Computed values

[r2SCAN+rVV10] CuZrTe₂ (P2₁/m): ω_p = 2.15 eV, rms electron group velocity at E_F = 3.58 ×10⁵ m/s, ρ_0 × λ = 40.4 ×10⁻¹⁶ Ω m², ω_p,min = 1.39 eV, highest plasma frequency ω_p in any direction = 3.05 eV, ρ × λ (best axis) = 21.3 ×10⁻¹⁶ Ω m²
[r2SCAN+rVV10] C14H12Cl2O2 (P-1): C45 = 0.5 GPa, C46 = 0.5 GPa, C56 = -2.4 GPa